{"compound": "clean Si(001)-2×1", "system": "band of the Ge-H stretch of GeH bonded to three Si (one mode per cell) at the reacting site after the step PH3(g) → PH2* + H* (at the two atoms of one dimer (bare Si and bare Ge)), 2.4 nm² cell", "method": "GGA-PBEsol", "remark": "the product may have lower forms", "average interatomic distance in the bonds that stretch [Å]": 1.546}
{"compound": "α-cristobalite SiO2(101) with 4.9 single silanols per nm²", "system": "band of the C-C stretch of CH3 bonded to C (mixed with the rock of CH3 bonded to C; 2 modes per cell) at the reacting site after the step O-H* + Mo(NtBu)2(NMe2)2 → O-Mo(NtBu)2(NMe2)* + HNMe2, 1.6 nm² cell", "method": "GGA-PBEsol", "remark": "the product may have lower forms", "average interatomic distance in the bonds that stretch [Å]": 1.530}
{"compound": "bare (0001) facet of β-phase Si3N4", "system": "band of the C-H stretch of CH3 bonded to C (the 3rd highest in wavenumber of 3 such; one mode per cell) at the reacting site after the step Hf(NEtMe)4 → Hf(NEtMe)3* + NEtMe*, computational cell 1.5 nm² in area", "method": "r²SCAN+rVV10", "remark": "the product may have lower forms", "average interatomic distance in the bonds that stretch [Å]": 1.107, "Cartesian harmonic force constant k coupling the two atoms along their bond [eV/Å²]": 27.0}
{"compound": "hydroxyl-covered (0001) face of alpha-Al2O3 with 15.3 bridged OH groups/nm²", "system": "band of the O-H stretch of OH bonded to Mo (one mode per cell) at the reacting site after the step O-MoF5* + H2O → O-MoF4(OH)* + HF (earlier: MoF6 binds at O-H and loses F as HF), computational cell 1.4 nm² in area", "method": "GGA-PBEsol", "remark": "the product may have lower forms", "average interatomic distance in the bonds that stretch [Å]": 0.976}
{"compound": "hydroxyl-terminated bixbyite In2O3(111) with 3.4 bridging OH groups per square nanometer", "system": "band of the Si-O stretch of O bonded to two In and Si (one mode per cell) at the reacting site after the step O-H* + SiMe3(NMe2) → O-SiMe3* + HNMe2, computational cell 1.8 nm² in area", "method": "GGA-PBEsol", "remark": "the product may have lower forms", "average interatomic distance in the bonds that stretch [Å]": 1.653}
{"compound": "clean AlN(10-10)", "system": "band of the free N-H stretch of weakly hydrogen-bonded NH2 bonded to Al and N (one mode per cell) at the reacting site after the step N2H4(g) → N2H3* + H* (at two bonded surface atoms (bare Al and bare N)), computational cell 1.2 nm² in area", "method": "r²SCAN+rVV10", "remark": "the product may have lower forms", "average interatomic distance in the bonds that stretch [Å]": 1.018, "Cartesian harmonic force constant k coupling the two atoms along their bond [eV/Å²]": 38.9}
{"compound": "bare (0001)-oriented Ru", "system": "band of the Ru-N stretch of NH2 bonded to N and Ru (mixed with the skeletal bend at NH bonded to N and two Ru; one mode per cell) at the reacting site after the step N2H4 → NHNH2* + H* (N2H4 dissociates at a bond to H), computational cell 1.0 nm² in area", "method": "rev-vdW-DF2", "remark": "the product may have lower forms", "average interatomic distance in the bonds that stretch [Å]": 2.173}
{"compound": "clean Si0.5Ge0.5(001)-2×1", "system": "band of the Si-H stretch of SiH3 bonded to Si (one mode per cell) at the reacting site after the step SiH4(g) → SiH3* + H* (at the two atoms of one dimer (bare Si and bare Si)), computational cell 2.5 nm² in area", "method": "GGA-PBEsol", "remark": "the product may have lower forms", "average interatomic distance in the bonds that stretch [Å]": 1.500}
{"compound": "adsorbate-free (-111) face of monoclinic-phase HfO2", "system": "band of the C-H stretch of CH3 bonded to N (the 3rd highest in wavenumber of 3 such; one mode per cell) at the reacting site after the step SiMe3(NMe2) → SiMe3* + NMe2*, computational cell 1.3 nm² in area", "method": "rev-vdW-DF2", "remark": "the product may have lower forms", "average interatomic distance in the bonds that stretch [Å]": 1.127}
{"compound": "dimerized Ge(100) slab (2×1 reconstruction, one terminal H per dimer atom)", "system": "band of the Ge-H stretch of GeH bonded to three Ge (one mode per cell) at the reacting site before the step Ge-H* + SiMe3(NMe2) → Ge-NMe2* + SiHMe3, computational cell 1.3 nm² in area", "method": "rev-vdW-DF2", "average interatomic distance in the bonds that stretch [Å]": 1.557}